First-principles data

| crystal | symmetry | case | functional | theoretical Eg [eV] | observed |
|---|---|---|---|---|---|
| Cs3RbSn4Bi2Sb2 | Pm | 2 + 2 superlattice | DFT-HSE06 | 0.3 | - |
| Zr8Rh2FeNi | P4212 | 2 + 2 superlattice | PBEsol+DMFT | 0.0 | - |
| LaFI2 | - | two-dimensional structure, two layers, parallel, I over I | r2SCAN+D3(BJ) | 3.0 | - |
| Ga2AlInSe2S2 | P3m1 | 2 + 2 superlattice | HSE06+D3 | 1.8 | - |
| SnPbBi2O4Cl2 | Amm2 | - | PBE0@PBE | 3.0 | - |
| MgCdC3 | P2/m | 1 + 1 superlattice | DFT-r2SCAN | 0.2 | - |
| SnS2 | I-42d | - | WC | 1.7 | SnS2 (CdI2 type, P-3m1): band gap 2.21 eV (indirect, optical absorption) |
| Au3GaTe4 | I-42m | - | DFT-HSE06 | 0.0 | - |
| SiTe2 | Pa-3 | - | BEEF-vdW | 0.0 | - |
| CoPdPt6Si4 | Pm | - | DFT-r2SCAN | 0.0 | - |
| MnAg4ZnAl2 | P4/mmm | - | PBEsol+DMFT | 0.0 | - |
| IrGe | Pnma | - | HISS+SOC | 0.0 | band gap 0 eV (B13, MnP type, a metal, no gap) |